First-principles data

| crystal | symmetry | system | theory | result |
|---|---|---|---|---|
| TeO3 | Pnma | (100) surface, 13.2 Å film | RPBE+D3 | CBM depth below vacuum 8.37 eV |
| PtTe | R-3m | (11-20) surface, 4.0 Å film | PBE | work function φ 4.50 eV |